1. cubic In5SnO8 [F-43m], (100) face: r²SCAN+rVV10 work function 3.75 eV